Computed values

[MACE-MPA-0 (machine-learned potential)] K3SbO4 [I-43m]: ΔHf = -1.6 eV per atom
[SevenNet-l3i5 (machine-learned potential)] Cu₂IrAg [#12]: ΔHf = 0.3 eV per atom
[DFT-LDA] BaSrHf₂O₆ [#125] (remark: doubtful: it includes the strain energy of another functional's geometry): ΔHf = -3.7 eV per atom
[RPBE] ZrMoN₂ [#187]: ΔHf = -0.7 eV per atom